Relaxed structures from a DFT study of N at the Σ5 (001) twist grain boundary in fcc Ir

They can include metastable forms and reference structures, such as a clean host or a free molecule. Learned potentials proposed many of the starting structures, and made any amorphous part.

A periodic cell (Ir140N), relaxed in r2SCAN with the first 20 atoms held:
141
Lattice="6.0794 6.0794 0 -6.0794 6.0794 0 -1.2228 -2.4329 27.4378" pbc="T T T"
Ir -0.001 0.001 0.864
Ir -0.001 6.08 0.864
Ir -1.23 2.445 1.172
Ir 1.23 3.635 1.172
Ir -2.444 4.85 1.172
Ir 3.635 4.849 1.172
Ir -3.634 7.31 1.171
Ir 2.445 7.31 1.171
Ir -1.23 8.524 1.172
Ir 1.23 9.714 1.172
Ir -1.815 -0.624 26.271
Ir -0.621 1.839 26.271
Ir -3.026 3.052 26.274
Ir 3.053 3.052 26.274
Ir -5.492 4.243 26.271
Ir 0.587 4.243 26.271
Ir -1.815 5.455 26.271
Ir -0.621 7.919 26.271
Ir -4.259 6.686 26.572
Ir 1.82 6.686 26.572
Ir 0.606 1.811 2.996
Ir -3.038 3.04 3.036
Ir 3.039 3.039 3.036
Ir -0.604 4.269 2.996
Ir -4.266 5.473 2.998
Ir 1.811 5.475 2.998
Ir -1.811 6.687 2.998
Ir 4.27 6.685 2.998
Ir 0.607 7.891 2.994
Ir -0.604 10.348 2.995
Ir 0.002 -0.001 4.932
Ir -1.203 2.435 4.931
Ir 1.206 3.646 4.931
Ir -2.435 4.876 4.931
Ir 3.647 4.875 4.93
Ir 0 6.081 4.933
Ir -3.642 7.284 4.932
Ir 2.435 7.285 4.93
Ir -1.203 8.514 4.933
Ir 1.205 9.726 4.933
Ir 0.625 1.82 6.848
Ir -3.039 3.043 6.849
Ir 3.041 3.037 6.85
Ir -0.623 4.26 6.849
Ir 1.818 5.457 6.845
Ir 4.264 6.703 6.845
Ir -4.258 5.458 6.851
Ir -1.819 6.702 6.851
Ir 0.623 7.905 6.854
Ir -0.62 10.334 6.855
Ir 0.003 0.006 8.771
Ir -1.215 2.438 8.757
Ir 1.217 3.642 8.756
Ir -2.434 4.879 8.78
Ir 3.653 4.885 8.756
Ir 0 6.074 8.771
Ir -3.643 7.28 8.781
Ir 2.429 7.274 8.756
Ir -1.205 8.514 8.777
Ir 1.208 9.725 8.777
Ir -3.038 3.018 10.648
Ir 3.041 3.061 10.647
Ir -1.809 0.604 10.698
Ir 0.598 1.819 10.696
Ir -0.596 4.263 10.697
Ir -4.275 5.476 10.707
Ir 1.812 5.476 10.698
Ir -1.803 6.683 10.708
Ir 0.607 7.883 10.71
Ir -0.604 10.356 10.71
Ir -1.219 2.418 12.539
Ir -4.858 3.616 12.543
Ir 1.225 3.663 12.539
Ir -2.437 4.687 12.535
Ir 3.635 4.854 12.54
Ir 2.449 7.304 12.541
Ir -3.639 7.473 12.534
Ir -1.216 8.543 12.543
Ir -0.044 -0.022 12.829
Ir 0.048 6.099 12.83
N -3.041 6.08 13.721
Ir -3.065 2.998 14.615
Ir 3.054 3.082 14.614
Ir -0.63 1.817 14.902
Ir -5.509 4.26 14.896
Ir 0.618 4.261 14.901
Ir -1.651 5.476 14.905
Ir 4.26 5.485 14.898
Ir -4.437 6.684 14.901
Ir 1.809 6.676 14.896
Ir -0.583 7.899 14.899
Ir -2.441 1.225 16.744
Ir 1.217 2.44 16.746
Ir -1.224 3.638 16.743
Ir -3.651 4.846 16.735
Ir 2.429 4.853 16.744
Ir -2.44 7.312 16.735
Ir 1.234 8.512 16.731
Ir -1.241 9.725 16.728
Ir -0.024 0.002 16.795
Ir 0.018 6.08 16.795
Ir -1.849 -0.61 18.683
Ir -0.606 1.821 18.685
Ir -3.04 3.041 18.664
Ir 3.029 3.038 18.664
Ir -5.477 4.246 18.663
Ir 0.599 4.256 18.685
Ir -1.843 5.476 18.661
Ir -4.246 6.683 18.668
Ir 1.839 6.69 18.691
Ir -0.609 7.911 18.663
Ir 0.001 -0.008 20.6
Ir -2.429 1.228 20.596
Ir -4.878 2.423 20.588
Ir 1.207 2.422 20.593
Ir -1.223 3.655 20.586
Ir -3.651 4.862 20.591
Ir 2.427 4.86 20.597
Ir -0.006 6.072 20.599
Ir -2.43 7.305 20.59
Ir -1.218 9.733 20.58
Ir -1.825 -0.598 22.513
Ir -0.615 1.813 22.512
Ir -3.056 3.044 22.506
Ir 3.026 3.042 22.506
Ir -5.463 4.252 22.51
Ir 0.616 4.252 22.511
Ir -1.826 5.482 22.511
Ir -4.258 6.687 22.515
Ir 1.82 6.689 22.517
Ir -0.616 7.893 22.511
Ir 0.009 0.002 24.45
Ir -2.451 1.215 24.446
Ir -4.866 2.421 24.446
Ir 1.216 2.422 24.446
Ir -1.221 3.645 24.405
Ir -3.651 4.873 24.443
Ir 2.429 4.873 24.443
Ir 0.008 6.079 24.449
Ir -2.449 7.294 24.447
Ir -1.219 9.726 24.405

A slab (Ir140N), relaxed in r2SCAN with the first 20 atoms held:
141
Lattice="6.0794 6.0794 0 -6.0794 6.0794 0 0 0 38.07" pbc="T T F"
Ir -0.622 1.843 17.868
Ir -3.026 3.053 17.868
Ir 3.053 3.053 17.868
Ir 0.588 4.247 17.868
Ir -1.816 5.457 17.868
Ir 4.263 5.458 17.868
Ir -0.622 7.922 17.868
Ir 0.588 10.327 17.868
Ir -4.258 6.689 18.172
Ir 1.821 6.69 18.172
Ir -1.219 3.65 19.899
Ir -1.219 9.73 19.899
Ir 0.013 1.208 20.204
Ir 2.418 2.418 20.204
Ir -4.856 4.882 20.204
Ir 1.223 4.883 20.204
Ir -2.451 6.092 20.204
Ir 3.628 6.093 20.204
Ir 0.013 7.287 20.204
Ir 2.418 8.497 20.204
Ir -0.611 1.826 6.497
Ir -3.043 3.043 6.497
Ir 3.037 3.043 6.497
Ir 0.605 4.256 6.497
Ir -1.827 5.473 6.497
Ir 4.252 5.473 6.497
Ir -4.259 6.69 6.495
Ir 1.821 6.689 6.495
Ir -0.611 7.906 6.497
Ir 0.605 10.336 6.497
Ir -0.003 0.004 8.312
Ir 1.215 2.433 8.312
Ir -1.219 3.65 8.31
Ir -3.653 4.866 8.312
Ir 2.427 4.866 8.312
Ir -0.003 6.083 8.312
Ir -2.435 7.295 8.312
Ir 3.644 7.295 8.312
Ir 1.215 8.513 8.312
Ir -1.219 9.729 8.31
Ir -0.611 1.825 10.251
Ir 3.037 3.041 10.251
Ir 0.605 4.258 10.251
Ir -1.827 5.474 10.251
Ir 4.253 5.474 10.251
Ir -4.259 6.689 10.257
Ir 1.821 6.69 10.257
Ir -0.611 7.905 10.251
Ir 3.037 9.121 10.251
Ir 0.605 10.338 10.251
Ir 1.206 2.433 12.181
Ir -1.219 3.65 12.173
Ir -3.644 4.867 12.181
Ir 2.436 4.867 12.181
Ir -0.001 6.074 12.181
Ir -2.436 7.305 12.181
Ir 3.643 7.305 12.181
Ir 1.206 8.512 12.181
Ir -1.219 9.729 12.173
Ir -0.001 12.154 12.181
Ir -0.613 1.816 14.097
Ir 3.026 3.045 14.096
Ir 0.616 4.255 14.096
Ir -1.825 5.484 14.097
Ir 4.254 5.484 14.097
Ir -4.259 6.69 14.101
Ir 1.821 6.69 14.101
Ir -0.613 7.896 14.097
Ir 3.025 9.125 14.096
Ir 0.616 10.334 14.096
Ir 1.214 2.424 16.036
Ir -1.219 3.65 15.995
Ir -3.652 4.876 16.036
Ir 2.427 4.876 16.036
Ir -6.071 6.083 16.036
Ir 0.008 6.083 16.036
Ir -2.446 7.297 16.036
Ir 3.633 7.297 16.036
Ir 1.214 8.503 16.036
Ir -1.219 9.729 15.995
Ir -1.826 1.838 22.034
Ir 0.594 3.043 22.036
Ir -3.034 4.259 22.036
Ir 3.046 4.258 22.036
Ir -0.614 5.462 22.033
Ir -1.826 7.917 22.033
Ir 0.595 9.12 22.036
Ir -0.614 11.541 22.034
Ir -4.261 6.69 22.077
Ir 1.821 6.69 22.077
Ir -0.016 1.22 23.976
Ir 2.425 2.444 23.974
Ir -1.221 3.653 23.969
Ir 1.214 4.856 23.974
Ir -2.428 6.086 23.976
Ir 3.655 6.08 23.976
Ir -0.012 7.293 23.976
Ir 2.426 8.523 23.975
Ir -1.219 9.726 23.968
Ir 1.213 10.936 23.975
Ir 0.594 3.039 25.892
Ir -3.045 4.264 25.889
Ir 3.044 4.26 25.892
Ir -0.606 5.479 25.891
Ir -4.265 6.689 25.897
Ir 1.823 6.69 25.897
Ir -1.836 7.9 25.891
Ir 4.243 7.907 25.889
Ir 0.603 9.114 25.889
Ir -0.605 11.551 25.889
Ir -0.001 1.214 27.815
Ir 2.427 2.44 27.811
Ir -1.229 3.647 27.82
Ir 1.21 4.859 27.811
Ir -2.443 6.079 27.825
Ir 3.638 6.085 27.814
Ir 0.001 7.299 27.825
Ir 2.427 8.516 27.826
Ir -1.214 9.731 27.82
Ir 1.21 10.942 27.826
Ir 0.597 3.037 29.736
Ir 3.039 4.262 29.736
Ir -0.608 5.47 29.733
Ir -1.835 7.908 29.733
Ir -3.043 4.253 29.765
Ir -4.274 6.67 29.76
Ir 1.832 6.709 29.76
Ir 4.237 7.909 29.773
Ir 0.6 9.125 29.765
Ir -0.601 11.549 29.773
Ir 0.003 1.23 31.569
Ir 2.424 2.436 31.556
Ir -1.179 3.676 31.568
Ir 1.213 4.863 31.556
Ir -2.407 6.107 31.561
Ir 3.633 6.069 31.569
Ir -0.036 7.271 31.56
Ir -1.264 9.702 31.568
Ir -4.911 4.961 31.735
Ir 2.467 8.417 31.735
N 1.819 9.729 32.83
